PBEsol ΔSCF on HSE06 geometries run on orthorhombic Hf0.5Zr0.5O2(100) on amorphous SiO2, Hf atom (bonded to 7 O at 2.06 to 2.46 Å; 2.0 Å from the defect's centre; 1.4 Å into the orthorhombic Hf0.5Zr0.5O2 from the interface) at an O vacancy (charge +2; 0.3 Å into the orthorhombic Hf0.5Zr0.5O2 from the interface) in a stack (remark: atoms' shifts narrowly missed their lab check; one small model of the interface; the alloy is an ordered stand-in; includes a wider rearrangement of the stack; atoms move off their sites; the defect has rebonded away from its first site; the frozen core made Hf's shifts 21% too large in test molecules) finished: core-level Hf 4f binding-energy shift (relative to the mean line inside the orthorhombic Hf0.5Zr0.5O2 without the defect) = 0.76 eV, initial-state part of the Hf 4f shift (relative to the mean line inside the orthorhombic Hf0.5Zr0.5O2 without the defect) = 0.67 eV, final-state relaxation contribution to the Hf 4f binding energy shift relative to the average for atoms inside pristine orthorhombic Hf0.5Zr0.5O2 = 0.09 eV
PBEsol ΔSCF on r2SCAN geometries run on stack of HfO2 (monoclinic, (010) orientation) between TiN(001) electrodes with its oxygen content raised by 3.7 atoms/nm², Hf atom (bonded to 5 O at 1.90 to 2.31 Å; 2.3 Å from the defect's centre; 3.0 Å into the monoclinic HfO2(010) from the electrode's outer plane) at an O vacancy (2.0 Å into the monoclinic HfO2(010) from the electrode's outer plane) in a stack (remark: atoms' shifts narrowly missed their lab check; one small model of the interface; a lower structure may be missing; a final state screened by an electron from the metal, up to 1 eV under the poorly screened one; the shift's zero is unsure by a few tenths of an eV; the frozen core made Hf's shifts 21% too large in test molecules) finished: Hf 4f core-level shift relative to the mean binding energy 3 to 5.5 Å from the metal in defect-free monoclinic HfO2(010) = -0.17 eV, Hf 4f binding energy shift due to initial-state effects, taking as reference the mean line 3 to 5.5 Å from the metal in the defect-free monoclinic HfO2(010) film = 0.19 eV, final-state contribution to the Hf 4f core-level shift relative to the average line 3 to 5.5 Å from the metal in defect-free monoclinic HfO2(010) = -0.36 eV
PBEsol ΔSCF on r2SCAN geometries run on monoclinic hafnium oxide, S_O–F_O pair, charge +1, on the O site with 3 Hf at 2.04 to 2.14 Å, atom: Hf with 5 O at 2.07 to 2.16 Å, 1 F at 2.32 Å and 1 S at 2.38 Å, 2.3 Å from the defect (remark: such values missed their lab check, which had only other elements; the frozen core may make Hf's shifts 10 to 20% too large) finished: Hf 4f XPS chemical shift relative to the defect-free host = 0.16 eV
r2SCAN ΔSCF run on monoclinic HfZrO4 (HZO) [Pc, monoclinic], Ga_Hf–F_O pair, polar orthorhombic phase, Hf and Zr in alternate (001) planes, charge 0, on the O site with 2 Hf at 2.04 to 2.13 Å and 1 Zr at 2.17 Å, atom: Hf with 1 F at 2.07 Å and 6 O at 2.09 to 2.23 Å, 2.1 Å from the defect (remark: such values missed their lab check, which had only other elements; the frozen core may make Hf's shifts 10 to 20% too large) finished: Hf 4f XPS chemical shift relative to the defect-free host = 0.26 eV, initial-state term of ΔE_B(Hf 4f) (defective minus perfect crystal) = 0.22 eV, final-state term of the Hf 4f CLS (referenced to the defect-free bulk) = 0.04 eV
PBEsol ΔSCF on HSE06 geometries run on monoclinic-phase (001) HfO2 on top of a-SiO2, Hf atom (bonded to 6 O at 2.02 to 2.32 Å and 1 Hf at 3.73 Å; 2.1 Å from the defect's centre; 1.4 Å into the monoclinic HfO2 from the interface) at an O vacancy (charge 0; 1.8 Å into the monoclinic HfO2 from the interface) in a stack (remark: atoms' shifts narrowly missed their lab check; one small model of the interface; the frozen core made Hf's shifts 21% too large in test molecules) finished: XPS binding-energy shift of Hf 4f from the same atom's defect-free value = -0.49 eV, Hf 4f initial-state shift referenced to the same atom without the defect = -0.01 eV, final-state relaxation contribution to the Hf 4f BE shift vs. the same atom with no defect = -0.48 eV
r2SCAN ΔSCF on HSE06 geometries run on a-HfO2 on a-Al2O3, Hf atom (bonded to 6 O at 2.02 to 2.54 Å; 2.1 Å from the defect's centre; 4.7 Å into the amorphous HfO2 from the interface) at an O vacancy (charge +1; spin moment 1 μB; 3.1 Å into the amorphous HfO2 from the interface) in a stack (remark: atoms' shifts narrowly missed their lab check; one small model of the interface; the mean of any spin-split line; includes a move of the unpaired electrons, which photoemission may not show; the frozen core made Hf's shifts 21% too large in test molecules) finished: ΔBE(Hf 4f) vs. the interior mean of defect-free amorphous HfO2 = 0.19 eV